DFT results

According to DFT-r2SCAN, substitutional arsenic on the germanium site (AsGe) (5-fold site) in Ca2Ir4InGe3 [C222] (1-in-9 replacement) has a near-Fermi-level density of states (DOS, window half-width ≈ 0.4 eV) of 0.373 states/eV per atom.
At the OFR2 level, neutral antisite gallium on the phosphorus sublattice (GaP) (site 1 of 3) in InGa6P3Sb4 [Cm] (42 atoms per supercell, pure elements as reference) (remark: doubtful: it includes the strain energy of another functional's geometry) shows an energy of formation of 1.20 eV.
According to DFT-PBEsol, the (10-11) surface of Ir2Ni3 [R-3m] (4.5 Å film) has a magnetization M of 0.45 μB/atom.
According to DFT-HSE06, the Mg3N2 (10-10) surface [P63/mmc] (6.0 Å thin film) has an average nearest-neighbor distance of 2.026 Å, a height difference between the highest and lowest nuclei in the film of 4.642 Å and a closest atom–atom distance of 1.917 Å.